Sr3Mg7Au4 (C2/m); r²SCAN; N(EF) with SOC: 0.52 per eV per atom
RbAgThCl6 (P-31c); r²SCAN+rVV10; Th–Cl nearest-neighbor distance: 2.70 Å; Ag–Cl nearest-neighbor distance: 2.75 Å; Rb–Cl nearest-neighbor distance: 3.23 Å
La6Co13Pb (I4/mcm); r²SCAN; mean Bader charge on lanthanum atoms: 1.06 e; mean Bader charge on cobalt atoms: -0.34 e; mean Bader charge on lead atoms: -1.98 e
Li2BaGeTeS3 (Cm); r²SCAN+rVV10; Ba quadrupolar coupling constant CQ (absolute value): 13.0 MHz; frequency of the uppermost Ba NQR line: 7.38 MHz; electric field gradient (EFG) Vzz at germanium nuclei: 1.72 ×10²¹ V/m²; asymmetry parameter η of the Ge EFG tensor: 0.59; Ge quadrupolar coupling constant CQ (absolute value): 8.16 MHz; frequency of the uppermost Ge NQR line: 1.32 MHz